DFT results

According to harmonic transition-state theory on optB88-vdW//rev-vdW-DF2, the reaction Rh(acac)(CO)2* → Rh(CH3C(O)CHC(CH2)O)(CO)2* + H* on Rh(100) (acac: acetylacetonate) (remark: the same calculation in rev-vdW-DF2 missed its lab check on barriers) has a lg(k_fwd/s⁻¹) at 200 °C of 8.9, a lg(k_fwd/s⁻¹) at 300 °C of 9.7, a lg(k_fwd/s⁻¹) at 400 °C of 10.3, a log10 kb (s⁻¹ per site, unit coverages) at 300 °C of 8.0 and a log₁₀ of the surface reaction probability per collision from the gas phase at 300 °C of 0.0.

At the harmonic transition-state theory on RPBE//rev-vdW-DF2 level, SiBr2N(CH3)2* dissociation into N(CH3)2* + SiBr2* on ScSi(010) with a mixed Sc/Si termination (c < a < b) (remark: only an estimate, as no saddle converged; further bonds break past the saddle) shows a lg(k_fwd/s⁻¹) at 200 °C of 7.5, a lg(k_fwd/s⁻¹) at 300 °C of 8.5, a lg(k_fwd/s⁻¹) at 400 °C of 9.2 and a log10 kb (s⁻¹ per site, unit coverages) at 300 °C of 0.7.

At the harmonic transition-state theory on rev-vdW-DF2 level, the reaction CoCp(CO)2* → CoCp(CO)* + CO* on Co/Si-terminated CoSi(100) precovered with 6.4 Cl per nm² (1.56 nm² cell) (remark: this method missed its lab check on clean surfaces' barriers; the surface itself rearranges; the layer rearranges into a higher form than its reference, and a lower one may exist; the barrier may be too high, as the path starts above the reactants' lowest state; may be too fast, as any rise to the separated fragments isn't counted) shows a lg(k_fwd/s⁻¹) at 200 °C of 2.6, a lg(k_fwd/s⁻¹) at 300 °C of 4.4 and a lg(k_fwd/s⁻¹) at 400 °C of 5.7.

According to harmonic transition-state theory on rev-vdW-DF2, the reaction Ir(MeCp)(chd)* → Ir(chd)* + (MeCp)* on Ir(100) (chd: 1,3-cyclohexadiene) (remark: this method missed its lab check on barriers; an adsorbate's ring lies on the surface, and has nearly left its metal) has a lg(k_fwd/s⁻¹) at 200 °C of 6.4, a lg(k_fwd/s⁻¹) at 300 °C of 7.7 and a lg(k_fwd/s⁻¹) at 400 °C of 8.5.

According to harmonic transition-state theory on rev-vdW-DF2, the splitting of surface-bound MoO2Br2 into adsorbed MoOBr2 and one oxygen adatom on the silicon-terminated (110) face of Mo3Si precovered with 5.9 iodine atoms per square nanometer (1.35 nm² cell) (remark: this method missed its lab check on clean surfaces' barriers; the layer rearranges into a higher form than its reference, and a lower one may exist; may be too fast, as any rise to the separated fragments isn't counted) has a lg(k_fwd/s⁻¹) at 200 °C of 8.8, a lg(k_fwd/s⁻¹) at 300 °C of 9.5, a lg(k_fwd/s⁻¹) at 400 °C of 10.0 and a log₁₀ of the reaction probability per gas-surface collision at 300 °C, without blocking by the layer of -3.8.

According to harmonic transition-state theory on rev-vdW-DF2, the reaction CH3CH(CH3)OH* → CH3C(CH3)OH* + H* on Ru(0001) precovered with 9.8 CO per nm² (1.02 nm² cell) (remark: this method missed its lab check on clean surfaces' barriers; the barrier may be too high, as the path starts above the reactants' lowest state; the barrier may be too low, as DFT didn't follow the whole path; may be too fast, as any rise to the separated fragments isn't counted) has a lg(k_fwd/s⁻¹) at 200 °C of 2.6, a lg(k_fwd/s⁻¹) at 300 °C of 4.3 and a lg(k_fwd/s⁻¹) at 400 °C of 5.6.

At the harmonic transition-state theory on rev-vdW-DF2 level, the reaction Al(dmap)I* → AlI* + dmap* on Al-terminated Ni2Al3(10-11) (dmap: 1-dimethylamino-2-propoxide) (remark: this method missed its lab check on barriers; DFT didn't follow the whole path) shows a lg(k_fwd/s⁻¹) at 200 °C of 3.6, a lg(k_fwd/s⁻¹) at 300 °C of 5.2, a lg(k_fwd/s⁻¹) at 400 °C of 6.4 and a log10 kb (s⁻¹ per site, unit coverages) at 300 °C of 5.4.

At the harmonic transition-state theory on RPBE//rev-vdW-DF2 level, the reaction Cu(Me-amd)* → Cu* + Me-amd* on Al-terminated θ-CuAl2(001) (Me-amd: N,N'-dimethylacetamidinate) (remark: the saddle has no imaginary mode on a rigid slab) shows a lg(k_fwd/s⁻¹) at 200 °C of 7.8, a lg(k_fwd/s⁻¹) at 300 °C of 8.6 and a lg(k_fwd/s⁻¹) at 400 °C of 9.1.